DFT results

## free-standing (001) slab of polar orthorhombic (Pca21) Hf$_{0.5}$Zr$_{0.5}$O$_{2}$ with 6 cation layers, polar axis c, Hf and Zr in alternate planes, 1×2 cell, with 2 × (OH⁻ added on the positive face and H⁺ added on the negative face), doped with 1 La for Hf and 1 F for O per 53 Å² cell, dopants in the outermost cation layer at the polarization's negative face
r2SCAN on r2SCAN+rVV10 geometries results
remark: the same calculation in r2SCAN+rVV10 missed its lab check; includes a lasting rearrangement of the host with the dopants in the middle; includes a rearrangement of a face with the dopants in the middle
segregation energy from the film's middle (negative if favorable): -1.916 eV per La